Within r2SCAN meta-GGA, BaAg2GaSe4 (I-42m) is found to have a cell volume per atom of 26.1 Å^3/atom. Nb4Ga3 (P6/mmm) (+1% uniaxial strain along [1-100], other dimensions held) was studied in r2SCAN meta-GGA, where its mean NN distance equals 2.618 Å, its shortest Ga–neighbor distance in the first coordination shell equals 2.569 Å and its longest center-to-vertex distance in the Ga coordination polyhedron equals 2.923 Å.